Computed values

Calculations on strontium orthosilicate (I4/mmm, No. 139) with DD-RSH-CAM yield a computed E_g (direct) of 7.783 eV. Calculations on PbMg2Cl6 (P-31m, No. 162) (-1.5% biaxial strain in the (0001) plane) with TM yield a conduction-band effective mass of 0.90 m_0. Calculations on CuNi4Sc (F-43m, No. 216) with PBEsol+DMFT yield a largest local d moment surviving at long times in the paramagnet of 0.135 Bohr magnetons, a maximum equal-time d-shell moment of 1.008 Bohr magnetons and a m*/m_band of 1.548. With PBEsol, we obtain for SiPb (I-4m2, No. 119) an E_f of 0.5 eV atom⁻¹. Calculations on O3-sodium cobalt oxide (R-3m, No. 166) with PBEsol yield a softest optical mode frequency at q = 0 (negative if unstable) of 197.7 cm⁻¹. With GW (G₀W₀@r2SCAN), we obtain for ordered NaSe0.5S0.5 (P6_3mc, No. 186) a computed E_g (direct) of 2.765 eV. With AM05, we obtain for GaNiPtTi (F-43m, No. 216) an E_f of -0.7 eV atom⁻¹. With r2SCAN, we obtain for Ti2AlAuO6 (P4/mmm, No. 123) an atomic volume of 11 Å³/atom. Calculations on InB4N2As3 (R3m, No. 160) with PET-OMat-S (machine-learned potential) yield a c11 of 161.8 GPa, a c12 of 117.7 GPa, a c13 of -0.67 GPa, a c33 of -4.65 GPa and a c44 of 2.42 GPa. With rVV10, we obtain for InSbS2 (R3m) a softest optical mode frequency at q = 0 (negative if unstable) of 43.82 cm⁻¹. With r2SCAN+SOC, we obtain for Mo5VTa2 (I4/mmm, No. 139) an E_f of -0.1 eV atom⁻¹. With HSE06, we obtain for ordered Ga0.6Al0.4As (I-4m2, No. 119) (+3% uniaxial strain along [100]) (remark: doubtful: the k-mesh, or the interpolation on it, may be too coarse) a computed VBM–CBM gap of 1.6 eV. In the lab, Ga0.6Al0.4As (alloy, F-43m) shows a band gap of 1.92 eV (film, 296 K, band-edge photoluminescence peak energy, composition by AES). Calculations on La2In2Ge (Cmcm) with PBEsol yield a density of states N(E) averaged over approximately E_F ± 0.2 eV of 0.617 states/eV per atom. With LDA, we obtain for C6H5IN2 (P-1) an orientationally averaged effective hole mass (harmonic average) of 3.487 m_0. With PBEsol, we obtain for NdRu2AsP (I4mm) (remark: doubtful: the cell isn't fully relaxed) a softest optical mode frequency at q = 0 (negative if unstable) of 99.14 cm⁻¹. With HSE06, we obtain for tetramanganese nitride (Pm-3m, No. 221) (+1.6% uniaxial strain along [111], other dimensions held) a magnetic moment per atom of 3.1 μB per atom. In the lab, unstrained Mn4N (Pm-3m) shows a saturation moment per atom of 0.192 μB (0 K).